First-principles data

## a single Cu adatom on one layer of pseudomorphic Nb on Ta(110)
RPBE results
remark: the same calculation in r2SCAN+rVV10 missed its lab check on metal adatoms; the added element's arrangement is assumed
adsorption energy referenced to the isolated gas-phase atom (negative if bound): -2.976 eV

## F adatom on a bare Cu(111) slab, adsorbate density 1.14 nm^-2
vdW-DF2 results
remark: the same calculation in r2SCAN+rVV10 missed its lab check
adsorption energy, defined as E(adsorbate/surface) − E(surface) − E(free adsorbate): -3.93 eV
ΔE_ads relative to ½ F₂(g): -3.01 eV

## bare TiN(100) surface, reaction Mo(PhEt)2 → C16H19Mo* + H* (by C-H scission, on the surface's metal atoms; Mo(PhEt)2 = bis(ethylbenzene)molybdenum) at a full inhibitor layer of 3-hexyne (bound by hexyne → C6H9* + ½ H2; 2.8 per nm²), less one molecule per cell,, 1.78 nm² surface unit cell
rev-vdW-DF2//r²SCAN+rVV10 results
remark: not checked against measurements; an unconfirmed saddle
E_TS − E_IS, with the adsorbed state as initial state (IS): 1.52 eV

## the reaction RuO(cod)* → Ru(cod)* + O* on Ru(0001), cod: 1,5-cyclooctadiene
r²SCAN+rVV10//rev-vdW-DF2 results
remark: the same calculation in rev-vdW-DF2 missed its lab check
transition-state energy relative to the adsorbed reactant: 0.29 eV

## bare W(110), F atom (bonded to 3 W of the surface) of reacted HF (split into F (on W) and H (on W)), coverage 0.88 per nm²
r²SCAN ΔSCF on r²SCAN+rVV10 geometries results
remark: its lab check passed, but had no case like this; other products may be lower
E_B(F 1s) (E_F = 0, calibrated to one experimental line): 684.83 eV

## V_O near the a-SiO₂/a-InGaZnO₄ interface, model 2, 1.7 Å from interface 1 in a-SiO₂, coordinated by 2 Si
HSE06 results
remark: one site in one model; a nearby site is lower; a lower state of another sort isn't counted; includes a wider rearrangement of the stack; not converged with the cell's size; this method missed its lab check
effective U for charge state +1: -0.77 eV

## gaseous ZrF(OH), name: fluoro(hydroxo)zirconium
ωB97M-V//ωB97X-D3(BJ) results
remark: a ground state's spin is unsure; not a one-electron transition, so may not be a spectrum's first strong band
ΔE for cation relaxation from the neutral equilibrium structure: -0.19 eV

## Mo(CO)₆ on Mo(110) with 9.1 preadsorbed CO per nm², 1.75 nm² surface supercell
RPBE//rev-vdW-DF2 results
remark: the same calculation in rev-vdW-DF2 missed its lab check on clean surfaces
energy of adsorption (negative = exothermic): 1.01 eV
change in E_ads with respect to the pristine surface (positive = less strongly bound): 3.06 eV

## substrate-free HfO₂ film 6 cation layers thick, cut parallel to the (101) plane of the tetragonal P42/nmc crystal, indexed on a 3.6 × 3.6 × 5.2 Å cell, bare, doped with 1 Ta for Hf and 1 N for O per 45 Å² cell, dopants in the middle layers
PBEsol on r²SCAN+rVV10 geometries results
remark: not checked against measurements; the doped film is only metastable
solution energy (taking up monoclinic TaON and giving off monoclinic HfO2): 0.665 eV per Ta
magnitude of the change in the vacuum-level step ΔE_vac due to doping: 0.02 eV

## BaTiO3 [P4mm], tetragonal perovskite structure, in tension along [001], other stresses relaxed
r²SCAN results
remark: in r2SCAN the structure is unstable, or nearly so, even before it's strained; the structure may change to another form before the highest stress
volumetric strain at a tensile strain of 27.5%: 15.1 %
volumetric strain at a tensile strain of 30%: 16.3 %
volumetric strain at a tensile strain of 32.5%: 17.6 %
volumetric strain at a tensile strain of 35%: 18.9 %
volumetric strain at a tensile strain of 37.5%: 20.3 %
volumetric strain at a tensile strain of 40%: 21.6 %

## carbon dangling bond back-bonded to three silicon atoms near the interface of SiO₂ on the polar basal faces of 4H-SiC (model #2), 0.9 Å into the 4H-SiC from its (0001̄) carbon-face interface with SiO₂ (interface 2)
HSE06 results
remark: one site in one model; this method failed its lab check
E_t − E_v (0/-1), 4H-SiC: 1.70 eV

## SiCl4 adsorbed on Ge(111), with one H on each top Ge atom, coverage 0.80 per nm², intact
r²SCAN+rVV10 results
remark: not checked against measurements
adsorption energy, defined as E(adsorbate/surface) − E(surface) − E(free adsorbate): -0.27 eV